According to LAK on r²SCAN geometries, an In atom (neighbours O at 2.03, 2.19, 2.32, 2.34 and 2.37 Å; nearest metal Ga at 3.19 Å; 1.83 Å from the defect) at an O vacancy (charge +1; the missing O was bonded to 1 In and 2 Ga; nearest metals Ga at 1.6 Å, In at 1.8 Å, Ga at 2.6 Å, Ga at 3.3 Å and In at 3.4 Å) in a-In-Ga-O (cation ratio In:Ga = 1:2) (remark: a learned potential made the glass; this form is never the stable one in HSE06) has a net s spin on the atom (in its PAW sphere) of 0.038 electrons, a net p spin on the atom (in its PAW sphere) of 0.049 electrons and a net d spin on the atom (in its PAW sphere) of 0.011 electrons.
According to PBE0-D3(BJ)/SMD//B3LYP-D4 with no outer waters, the aqueous equilibrium [Mn(H2O)6]³⁺ + C2H4O7P2⁴⁻ ⇌ [Mn(C2H5O7P2)(OH)(H2O)3]⁻ + 2 H2O (ligand, in any protonation state: 1-hydroxyethane-1,1-diphosphonate) (remark: the same calculation in ωB97M-V/SMD missed its lab check; the method's mean absolute error on like measurements is 10.0 log units) has a log10 of the binding constant at 25 °C of 62.3.